First-principles data

Calculations on CdCl2-type nickel dioxide with r2SCAN+U with the gap of HSE06, with independent particles yield a film's extinction coefficient k at 365 nm of 1.08 and a film's refractive index n at 365 nm of 4.38. With r2SCAN, with independent particles, we obtain for Ni5Zn3 [Cmmm] a film's extinction coefficient k at 365 nm of 2.11 and a film's refractive index n at 365 nm of 1.99. With r2SCAN, with independent particles, we obtain for GaY4N3 [No. 194] a film's extinction coefficient k at 365 nm of 1.10 and a film's refractive index n at 365 nm of 2.13. With r2SCAN+rVV10, with independent particles, we obtain for Bi2ZnCdLi2 [No. 115] a film's extinction coefficient k at 365 nm of 2.74 and a film's refractive index n at 365 nm of 3.85. With r2SCAN, with independent particles, we obtain for Nb2TaO3 [No. 123] a film's extinction coefficient k at 365 nm of 2.44 and a film's refractive index n at 365 nm of 1.85. Calculations on AgSi2As3 [Cc] with r2SCAN with the gap of HSE06, with independent particles yield a film's extinction coefficient k at 365 nm of 1.86 and a film's refractive index n at 365 nm of 3.78. Calculations on orthorhombic palladium disulfide [No. 61] with r2SCAN, with independent particles yield a film's extinction coefficient k at 365 nm of 1.69 and a film's refractive index n at 365 nm of 2.75. With r2SCAN with the gap of HSE06, with independent particles, we obtain for HfTiO4 [Pca21] a film's extinction coefficient k at 365 nm of 0.00 and a film's refractive index n at 365 nm of 2.41. With r2SCAN with the gap of HSE06, with independent particles, we obtain for Cu2HgSiSe3S [Cm] a film's extinction coefficient k at 365 nm of 0.71 and a film's refractive index n at 365 nm of 3.11. Calculations on Ge3TeSe2 [No. 12] with r2SCAN+rVV10, with independent particles yield a film's extinction coefficient k at 365 nm of 2.74 and a film's refractive index n at 365 nm of 3.62. With r2SCAN+rVV10, with independent particles, we obtain for Te3Se [No. 12] a film's extinction coefficient k at 365 nm of 3.08 and a film's refractive index n at 365 nm of 0.29. Calculations on Os2TiHf [No. 225] with r2SCAN, with independent particles yield a film's extinction coefficient k at 365 nm of 3.62 and a film's refractive index n at 365 nm of 3.13. Calculations on La6Al14Sn18Ge2Sb19 [P-3m1] with r2SCAN, with independent particles yield a film's extinction coefficient k at 365 nm of 2.45 and a film's refractive index n at 365 nm of 3.88. With r2SCAN, with independent particles, we obtain for V3O8 [No. 65] a film's extinction coefficient k at 365 nm of 1.88 and a film's refractive index n at 365 nm of 2.76. Calculations on W12Si23Bi4As [P4/nmm] with r2SCAN, with independent particles yield a film's extinction coefficient k at 365 nm of 2.37 and a film's refractive index n at 365 nm of 3.73. With r2SCAN with the gap of HSE06, with independent particles, we obtain for Ta5Ti3Pb3Ca4O24F3 [No. 1] a film's extinction coefficient k at 365 nm of 0.00 and a film's refractive index n at 365 nm of 2.39. Calculations on MnReV2 [No. 123] with r2SCAN, with independent particles yield a film's extinction coefficient k at 365 nm of 3.50 and a film's refractive index n at 365 nm of 3.82. With r2SCAN with the gap of HSE06, with independent particles, we obtain for Sc3Pt2AuSnSb2 [P3m1] a film's extinction coefficient k at 365 nm of 2.63 and a film's refractive index n at 365 nm of 3.05. With r2SCAN with the gap of HSE06, with independent particles, we obtain for Bi2O2Se (bismuth oxyselenide) [No. 139] a film's extinction coefficient k at 365 nm of 1.37 and a film's refractive index n at 365 nm of 4.10. With r2SCAN+rVV10 with the gap of HSE06, with independent particles, we obtain for AgYPb2Te4 [No. 65] a film's extinction coefficient k at 365 nm of 2.98 and a film's refractive index n at 365 nm of 2.64. With r2SCAN, with independent particles, we obtain for o-Ni4B3 a film's extinction coefficient k at 365 nm of 2.16 and a film's refractive index n at 365 nm of 2.28. With r2SCAN+rVV10 with the gap of HSE06, with independent particles, we obtain for WTeSe [No. 186] a film's extinction coefficient k at 365 nm of 1.89 and a film's refractive index n at 365 nm of 3.91. Calculations on Nb8Li7O24 [No. 1] with r2SCAN with the gap of HSE06, with independent particles yield a film's extinction coefficient k at 365 nm of 0.11 and a film's refractive index n at 365 nm of 2.29. Calculations on LuHf3NiIr3Bi4 [R3m] with r2SCAN with the gap of HSE06, with independent particles yield a film's extinction coefficient k at 365 nm of 2.18 and a film's refractive index n at 365 nm of 3.89.